Computed values

Crystal & Space group & Theory & Remark & Enthalpy of formation [eV/atom] \\
\hline
trigonal TiSi$_3$C$_4$ & P3m1 & PET-MAD-S 1.6 (machine-learned potential) & - & -0.28 \\
orthorhombic Sc$_5$YN$_6$ & Pmmm & HSE06 & doubtful: it includes the strain energy of another functional's geometry & -2.05 \\
tetragonal Sc$_2$AsSe & P4/mmm & TPSS & - & -1.63 \\
Sc2ZrRu3Si3 & Amm2 & PBEsol & - & -0.97 \\
V2Cr2Mo & Amm2 & MACE-MPA-0 (machine-learned potential) & - & -0.06 \\
cubic Ti$_6$InPb & Pm-3 & r2SCAN & - & -0.15 \\
orthorhombic Nb$_3$MoRu$_2$ & Cmmm & PET-OMat-S (machine-learned potential) & - & -0.20 \\
Cu3InSb2 & I4/mmm & PET-OMat-S (machine-learned potential) & - & 0.15 \\